DFT results

amorphous In-Ga oxide (In:Ga = 1:5), O atom (bonded to 3 Ga at 1.85 to 1.93 Å) (the lower in coupling of 2 such), defect-free, quenched sample 8
functional: r²SCAN with semicore states
remark: such values missed their lab check; a learned potential made the glass
quadrupole coupling C_Q of ¹⁷O: 5.29 MHz

amorphous Ga-Zn oxide (Ga:Zn = 2:1), O atom (bonded to 2 Ga and 1 Zn; 3.07 Å from the defect) at interstitial H (charge -1; as a hydroxyl; nearest metals Ga at 2.2 Å, Ga at 2.2 Å, Zn at 2.4 Å, Ga at 2.9 Å and Ga at 3.1 Å)
functional: r²SCAN
remark: such values missed their lab check; a learned potential made the glass; metals trap two of the electrons
quadrupole coupling C_Q of ¹⁷O: 5.85 MHz
field-gradient asymmetry η: 0.31

a-InGaZnO (In:Ga:Zn = 1:2:1), O atom (bonded to 2 Ga and 1 Zn at 1.82 to 1.95 Å), defect-free, melt-quenched sample 7
functional: LAK on r²SCAN geometries
remark: such values missed their lab check; a learned potential made the glass
quadrupole coupling C_Q of ¹⁷O: -4.65 MHz

amorphous InZnO_x (In/Zn = 1/3), O atom (bonded to 2 In and 2 Zn; 2.89 Å from the defect) at an O vacancy holding two H (charge 0; as two H on metals; the missing O was bonded to 3 In and 1 Zn; nearest metals In at 1.7 Å, Zn at 2.3 Å, In at 2.4 Å, In at 2.7 Å and In at 3.6 Å)
functional: LAK on r²SCAN geometries
remark: such values missed their lab check; a learned potential made the glass
quadrupole coupling C_Q of ¹⁷O: 2.57 MHz